DFT results

We ran DFT (r2SCAN) on Ga on the P site in GaP (net spin 3 μB at charge +1 and 2 μB at charge 0) (remark: the spin is unsure; a lower electronic state was found; such barriers missed their lab check, and real ones can be far lower) and found that its Marcus capture barrier (electron capture at charge +1) is 1.97 eV, its classical capture barrier from the configuration-coordinate curves (hole capture at charge 0) is 0.00 eV and its Marcus capture barrier (hole capture at charge 0) is 0.00 eV.
When Ag at the In position in InP (net spin 2 μB at charge 0 and 1 μB at charge -1) is calculated with DFT (r2SCAN) (remark: such energies were too low in their lab check), the vertical emission energy if radiative (electron capture at charge 0) is 0.69 eV, the vertical photoionization energy (electron release from charge -1) is 0.85 eV, the vertical emission energy if radiative (hole capture at charge -1) is 0.18 eV and the vertical photoionization energy (hole release from charge 0) is 0.34 eV.
We ran DFT (PBEsol) on the band of the N-C stretch of CH2 bonded to C and N (mixed with the C-C stretch of CH3 bonded to C; the lower in wavenumber of 2 such; one mode per cell) at the reacting site after the step Si-H* + Hf(NEtMe)4 → Si-Hf(NEtMe)3* + HNEtMe on (2×1)-reconstructed Si(100) surface with each dimer atom capped by a single H (1.2 nm² cell) (remark: the product may have lower forms) and found that its harmonic wavenumber is 862 cm-1.
When the N-Ga pair (N_O–Ga_In) in bixbyite In2O3 (charge 0, spin 1/2, on the In site with 6 O at a mean 2.19 Å, about C1 symmetry, nucleus: Ga with 4 O at 1.97 to 2.25 Å and 1 N at 2.00 Å, part of the defect, 2.0 Å from the atom with the most spin) is calculated with DD-PBE0 on HSE06 geometries (remark: the isotropic part lacks core polarization), the isotropic ⁶⁹Ga hyperfine coupling a is -119 MHz and the axial ⁶⁹Ga hyperfine coupling b (A∥ = a + 2b) is -1.22 MHz.